| Crystal | System | Functional | Remark | ²⁵Mg isotropic hyperfine coupling constant [MHz] | b(²⁵Mg) = (A∥ − a)/2 [MHz] |
|---|---|---|---|---|---|
| B1 MgO | nearest-neighbor N_O–Ga_Mg pair, charge -1, spin 1/2, about C4v symmetry, nucleus: Mg with 1 N at 2.08 Å and 5 O at 2.12 to 2.13 Å, 3.98 Å from the atom with the most spin | PBEsol on HSE06 geometries | this charge is never the stable one; the isotropic part lacks core polarization | -10.4 | -0.27 |